Calculated properties

rhombohedral GaZnPtBa (space group R3m); r²SCAN; mean atomic volume 24.5 A^3/atom